Rb3NaI8 [Cm] | PBEsol | theoretical density 3.837 g/cm³ | mean distance to the closest neighbouring atom 3.193 Å | unit-cell parameter a 19.78 Å | b lattice parameter 6.589 Å | c 9.450 Å | lattice parameter β (conventional cell) 114.5 degrees
TiRh4Al3 [I4/mmm] | r2SCAN | theoretical density 8.239 g/cm³ | mean distance to the closest neighbouring atom 2.592 Å | unit-cell parameter a 4.258 Å | c 12.02 Å | average Rh-site bond length (14 nearest neighbors) 2.778 Å
RbTaSe2 [P-6m2] | r2SCAN | theoretical density 7.410 g/cm³ | mean distance to the closest neighbouring atom 2.808 Å | unit-cell parameter a 3.623 Å | c 8.364 Å | average Rb-site bond length (6 nearest neighbors) 3.318 Å
BaTiP2O8 [P-3m1] | HSE06 | theoretical density 3.656 g/cm³ | mean distance to the closest neighbouring atom 1.678 Å | unit-cell parameter a 5.141 Å | c 7.443 Å | average Ti-site bond length (6 nearest neighbors) 1.921 Å
Cd3In2GaSb3S3 [Cm] | r2SCAN | theoretical density 5.188 g/cm³ | mean distance to the closest neighbouring atom 2.548 Å | unit-cell parameter a 7.592 Å | b lattice parameter 13.16 Å | c 7.476 Å | lattice parameter β (conventional cell) 109.7 degrees
La2W4Pb3SiC2 [I4mm] | r2SCAN | theoretical density 11.88 g/cm³ | mean distance to the closest neighbouring atom 2.457 Å | unit-cell parameter a 6.093 Å | c 12.71 Å | average bond length from Pb to its 5 closest atoms 2.852 Å
InAl4P3As2 [I-4m2] | r2SCAN | theoretical density 3.448 g/cm³ | mean distance to the closest neighbouring atom 2.424 Å | unit-cell parameter a 3.985 Å | c 28.24 Å | average Al-site bond length (4 nearest neighbors) 2.407 Å
AgInSe2 [R3m] | PBEsol | theoretical density 5.756 g/cm³ | mean distance to the closest neighbouring atom 2.574 Å | unit-cell parameter a 4.301 Å | c 20.56 Å | minimum distance from Ag to any other atom 2.538 Å; vs lab value: AgInSe2 (chalcopyrite, I-42d): density = 5.81 g/cm³ (X-ray)
Ca3Sc2Os [P4/mmm] | r2SCAN | theoretical density 3.875 g/cm³ | mean distance to the closest neighbouring atom 3.075 Å | unit-cell parameter a 3.352 Å | c 15.27 Å | average Ca-site bond length (12 nearest neighbors) 3.730 Å
PbHgSnS3 [P3m1] | PBEsol | theoretical density 7.468 g/cm³ | mean distance to the closest neighbouring atom 2.821 Å | unit-cell parameter a 4.058 Å | c 9.707 Å | average Hg-site bond length (6 nearest neighbors) 2.777 Å
BaZn2GaSi [I4mm] | PBEsol | theoretical density 5.974 g/cm³ | mean distance to the closest neighbouring atom 2.717 Å | unit-cell parameter a 4.392 Å | c 10.54 Å | average Ba-site bond length (16 nearest neighbors) 3.394 Å
TiHf2Nb3C3 [R3] | r2SCAN | theoretical density 9.105 g/cm³ | mean distance to the closest neighbouring atom 2.191 Å | unit-cell parameter a 5.462 Å | c 15.24 Å | average Hf-site bond length (3 nearest neighbors) 2.264 Å